Crystal & Case & Method & Remark & Result \\
\hline
free pair of neutral helium and calcium atoms & lowest electronic state found, unrestricted calculation & scalar-relativistic ωB97M-V & unlike r2SCAN's & twice the total spin projection (2S_z) at 0.5 Å 0.00 \\
free pair of neutral sodium and titanium atoms & lowest electronic state found, unrestricted calculation & scalar-relativistic r²SCAN & - & twice the total spin projection (2S_z) at 0.4 Å 1; twice the total spin projection (2S_z) at 0.45 Å 1; twice the total spin projection (2S_z) at 0.5 Å 1; twice the total spin projection (2S_z) at 0.6 Å 1; twice the total spin projection (2S_z) at 0.7 Å 1; twice the total spin projection (2S_z) at 0.8 Å 1 \\
an isolated pair of neutral Ta and Bi atoms & lowest electronic state found, spin-unrestricted & scalar-relativistic Hartree-Fock & unlike r2SCAN's & twice the total spin projection (2S_z) at 1.1 Å 2; twice the total spin projection (2S_z) at 1.6 Å 4; twice the total spin projection (2S_z) at 1.8 Å 4 \\
an isolated pair of neutral Tc and Cs atoms & lowest electronic state found, spin-unrestricted & scalar-relativistic r²SCAN & - & twice the total spin projection (2S_z) at 1.5 Å 2; twice the total spin projection (2S_z) at 1.6 Å 2; twice the total spin projection (2S_z) at 2.4 Å 4; twice the total spin projection (2S_z) at 2.6 Å 4 \\
free pair of neutral oxygen and rhenium atoms & lowest electronic state found, unrestricted calculation & scalar-relativistic r²SCAN & - & twice the total spin projection (2S_z) at 1.1 Å 1; twice the total spin projection (2S_z) at 1.2 Å 1; twice the total spin projection (2S_z) at 1.3 Å 1; twice the total spin projection (2S_z) at 1.4 Å 1; twice the total spin projection (2S_z) at 1.5 Å 1 \\
free pair of neutral bromine and mercury atoms & lowest electronic state found, unrestricted calculation & scalar-relativistic r²SCAN & - & twice the total spin projection (2S_z) at 0.8 Å 1; twice the total spin projection (2S_z) at 0.9 Å 1; twice the total spin projection (2S_z) at 1 Å 1; twice the total spin projection (2S_z) at 1.1 Å 1; twice the total spin projection (2S_z) at 1.2 Å 1; twice the total spin projection (2S_z) at 1.3 Å 1 \\
an isolated pair of neutral Cr and Br atoms & lowest electronic state found, spin-unrestricted & scalar-relativistic MP2 & less sure, as one determinant describes the pair poorly; unlike r2SCAN's & twice the total spin projection (2S_z) at 1.1 Å 1 \\
an isolated pair of neutral N and Rb atoms & lowest electronic state found, spin-unrestricted & scalar-relativistic r²SCAN & - & twice the total spin projection (2S_z) at 1.2 Å 0.00; twice the total spin projection (2S_z) at 1.3 Å 0.00; twice the total spin projection (2S_z) at 1.4 Å 0.00; twice the total spin projection (2S_z) at 1.5 Å 0.00; twice the total spin projection (2S_z) at 1.6 Å 0.00; twice the total spin projection (2S_z) at 1.8 Å 2 \\
free pair of neutral magnesium and molybdenum atoms & lowest electronic state found, unrestricted calculation & scalar-relativistic LDA & unlike r2SCAN's & twice the total spin projection (2S_z) at 0.45 Å 0.00; twice the total spin projection (2S_z) at 1.6 Å 2 \\
free pair of neutral nitrogen and cadmium atoms & lowest electronic state found, unrestricted calculation & scalar-relativistic Hartree-Fock & unlike r2SCAN's & twice the total spin projection (2S_z) at 1.6 Å 3 \\
free pair of neutral potassium and tungsten atoms & lowest electronic state found, unrestricted calculation & scalar-relativistic LDA & unlike r2SCAN's & twice the total spin projection (2S_z) at 1.8 Å 3 \\
free pair of neutral iron and cadmium atoms & lowest electronic state found, unrestricted calculation & scalar-relativistic Hartree-Fock & unlike r2SCAN's & twice the total spin projection (2S_z) at 1.5 Å 6; twice the total spin projection (2S_z) at 1.6 Å 6; twice the total spin projection (2S_z) at 1.8 Å 6; twice the total spin projection (2S_z) at 2 Å 6; twice the total spin projection (2S_z) at 2.2 Å 6 \\
free pair of neutral potassium and yttrium atoms & lowest electronic state found, unrestricted calculation & scalar-relativistic ωB97M-V & unlike r2SCAN's & twice the total spin projection (2S_z) at 1.2 Å 2; twice the total spin projection (2S_z) at 1.3 Å 2 \\
free pair of neutral cadmium and cesium atoms & lowest electronic state found, unrestricted calculation & scalar-relativistic r²SCAN & - & twice the total spin projection (2S_z) at 2.6 Å 1; twice the total spin projection (2S_z) at 2.8 Å 1; twice the total spin projection (2S_z) at 3 Å 1; twice the total spin projection (2S_z) at 3.25 Å 1; twice the total spin projection (2S_z) at 3.5 Å 1; twice the total spin projection (2S_z) at 3.75 Å 1 \\
free pair of neutral fluorine and silicon atoms & lowest electronic state found, unrestricted calculation & scalar-relativistic Hartree-Fock & unlike r2SCAN's & twice the total spin projection (2S_z) at 0.15 Å 3 \\
free pair of neutral argon and scandium atoms & lowest electronic state found, unrestricted calculation & scalar-relativistic LDA & unlike r2SCAN's & twice the total spin projection (2S_z) at 0.45 Å 3; twice the total spin projection (2S_z) at 0.7 Å 1; twice the total spin projection (2S_z) at 1 Å 3 \\
free pair of neutral vanadium and lutetium atoms & lowest electronic state found, unrestricted calculation & scalar-relativistic LDA & unlike r2SCAN's & twice the total spin projection (2S_z) at 1.3 Å 2; twice the total spin projection (2S_z) at 1.4 Å 2; twice the total spin projection (2S_z) at 1.5 Å 2; twice the total spin projection (2S_z) at 1.6 Å 2 \\
free pair of neutral magnesium and chromium atoms & lowest electronic state found, unrestricted calculation & scalar-relativistic MP2 & unlike r2SCAN's & twice the total spin projection (2S_z) at 1.1 Å 2; twice the total spin projection (2S_z) at 1.3 Å 6; twice the total spin projection (2S_z) at 1.4 Å 6; twice the total spin projection (2S_z) at 1.5 Å 6 \\
free pair of neutral carbon and barium atoms & lowest electronic state found, unrestricted calculation & scalar-relativistic LDA & unlike r2SCAN's & twice the total spin projection (2S_z) at 0.15 Å 0.00; twice the total spin projection (2S_z) at 0.2 Å 0.00 \\
free pair of neutral aluminum and rhenium atoms & lowest electronic state found, unrestricted calculation & scalar-relativistic r²SCAN & - & twice the total spin projection (2S_z) at 0.6 Å 0.00; twice the total spin projection (2S_z) at 0.9 Å 0.00; twice the total spin projection (2S_z) at 1 Å 0.00; twice the total spin projection (2S_z) at 1.1 Å 0.00; twice the total spin projection (2S_z) at 1.2 Å 2; twice the total spin projection (2S_z) at 1.3 Å 2 \\
an isolated pair of neutral Cs and Lu atoms & lowest electronic state found, spin-unrestricted & scalar-relativistic r²SCAN & - & twice the total spin projection (2S_z) at 1.1 Å 0.00; twice the total spin projection (2S_z) at 1.2 Å 0.00; twice the total spin projection (2S_z) at 1.3 Å 2; twice the total spin projection (2S_z) at 1.8 Å 2; twice the total spin projection (2S_z) at 2 Å 2; twice the total spin projection (2S_z) at 2.2 Å 2 \\
free pair of neutral zinc and tungsten atoms & lowest electronic state found, unrestricted calculation & scalar-relativistic Hartree-Fock & unlike r2SCAN's & twice the total spin projection (2S_z) at 0.35 Å 2; twice the total spin projection (2S_z) at 0.6 Å 4; twice the total spin projection (2S_z) at 0.9 Å 4; twice the total spin projection (2S_z) at 1 Å 4; twice the total spin projection (2S_z) at 1.1 Å 4; twice the total spin projection (2S_z) at 1.2 Å 4 \\
an isolated pair of neutral Cl and Ge atoms & lowest electronic state found, spin-unrestricted & scalar-relativistic CCSD(T) & unlike r2SCAN's & twice the total spin projection (2S_z) at 0.5 Å 1 \\
free pair of neutral nickel and osmium atoms & lowest electronic state found, unrestricted calculation & scalar-relativistic r²SCAN & - & twice the total spin projection (2S_z) at 0.9 Å 2; twice the total spin projection (2S_z) at 1 Å 2; twice the total spin projection (2S_z) at 1.1 Å 2; twice the total spin projection (2S_z) at 1.2 Å 2; twice the total spin projection (2S_z) at 1.3 Å 2; twice the total spin projection (2S_z) at 1.4 Å 2 \\
free pair of neutral zinc and mercury atoms & lowest electronic state found, unrestricted calculation & scalar-relativistic r²SCAN & - & twice the total spin projection (2S_z) at 2.4 Å 0.00; twice the total spin projection (2S_z) at 2.6 Å 0.00; twice the total spin projection (2S_z) at 2.8 Å 0.00 \\
free pair of neutral cobalt and platinum atoms & lowest electronic state found, unrestricted calculation & scalar-relativistic Hartree-Fock & unlike r2SCAN's & twice the total spin projection (2S_z) at 0.6 Å 3; twice the total spin projection (2S_z) at 1.5 Å 5; twice the total spin projection (2S_z) at 1.6 Å 5 \\
an isolated pair of neutral Cs and Au atoms & lowest electronic state found, spin-unrestricted & scalar-relativistic CCSD(T) & unlike r2SCAN's & twice the total spin projection (2S_z) at 0.5 Å 0.00 \\
free pair of neutral magnesium and rubidium atoms & lowest electronic state found, unrestricted calculation & scalar-relativistic r²SCAN & - & twice the total spin projection (2S_z) at 1.8 Å 1; twice the total spin projection (2S_z) at 2 Å 1; twice the total spin projection (2S_z) at 2.2 Å 1; twice the total spin projection (2S_z) at 2.4 Å 1; twice the total spin projection (2S_z) at 2.6 Å 1; twice the total spin projection (2S_z) at 2.8 Å 1 \\
free pair of neutral molybdenum and silver atoms & lowest electronic state found, unrestricted calculation & scalar-relativistic r²SCAN & - & twice the total spin projection (2S_z) at 0.3 Å 3; twice the total spin projection (2S_z) at 0.35 Å 3; twice the total spin projection (2S_z) at 0.4 Å 1; twice the total spin projection (2S_z) at 0.45 Å 3; twice the total spin projection (2S_z) at 0.5 Å 5; twice the total spin projection (2S_z) at 0.6 Å 3 \\
an isolated pair of neutral Sr and Xe atoms & lowest electronic state found, spin-unrestricted & scalar-relativistic r²SCAN & - & twice the total spin projection (2S_z) at 0.35 Å 4; twice the total spin projection (2S_z) at 0.4 Å 2; twice the total spin projection (2S_z) at 0.45 Å 0.00; twice the total spin projection (2S_z) at 0.5 Å 4; twice the total spin projection (2S_z) at 0.6 Å 0.00; twice the total spin projection (2S_z) at 0.7 Å 0.00 \\
free pair of neutral boron and iron atoms & lowest electronic state found, unrestricted calculation & scalar-relativistic r²SCAN & - & twice the total spin projection (2S_z) at 0.35 Å 1; twice the total spin projection (2S_z) at 0.4 Å 1; twice the total spin projection (2S_z) at 0.45 Å 1; twice the total spin projection (2S_z) at 0.5 Å 1; twice the total spin projection (2S_z) at 0.6 Å 1; twice the total spin projection (2S_z) at 0.7 Å 1 \\
free pair of neutral cobalt and silver atoms & lowest electronic state found, unrestricted calculation & scalar-relativistic r²SCAN & spin-contaminated, so the true ground state's may differ & twice the total spin projection (2S_z) at 0.5 Å 0.00; twice the total spin projection (2S_z) at 1 Å 0.00; twice the total spin projection (2S_z) at 1.1 Å 0.00 \\